Calculated properties

amorphous In-Ga-Zn oxide (In:Ga:Zn = 3:1:1), O atom (bonded to 4 In at 2.08 to 2.57 Å), defect-free, quenched sample 3
functional: r2SCAN
remark: such values missed their lab check; a learned potential made the glass
¹⁷O QCC (C_Q): 2.75 MHz
EFG asymmetry parameter η: 0.25